Task: estimate the r2SCAN result for an O atom (bonded to 2 Ga and 1 Zn; 3.00 Å from the defect) at interstitial H (charge -1; as H on metal; nearest metals Ga at 1.6 Å, Ga at 2.5 Å, In at 2.7 Å, Ga at 3.2 Å and Ga at 3.8 Å) in low-density non-crystalline InGaZnO4 (mass density 5.24 g/cm³) (remark: not checked against measurements; a learned potential made the glass; usually not the lowest form at this charge; without the cell's charged background, about 0.2 eV higher per unit of positive charge; with the core hole its sign may differ).
Answer: initial-state O 1s core-level shift (CLS) from the mean O binding energy in the defect-free film -0.05 eV and initial-state contribution to the O 1s binding energy shift, referenced to the same atom with no defect present 0.02 eV

Task: estimate the r2SCAN result for an O atom (of a hydroxyl; neighbours Zn at 1.96 Å (which has 4 O), In at 2.13 Å (5 O); H at 0.979 Å; 0.98 Å from the defect) at interstitial H (charge +1; as a hydroxyl; nearest metals Zn at 2.3 Å, In at 2.5 Å, Zn at 2.6 Å, In at 2.7 Å and Zn at 3.2 Å) in amorphous In-Ga-Zn-O (In:Ga:Zn = 1:1:2) (remark: not checked against measurements; a learned potential made the glass; without the cell's charged background, about 0.2 eV higher per unit of positive charge; with the core hole its sign may differ).
Answer: initial-state O 1s core-level shift (CLS) from the mean O binding energy in the defect-free film 0.19 eV and initial-state contribution to the O 1s binding energy shift, referenced to the same atom with no defect present 1.03 eV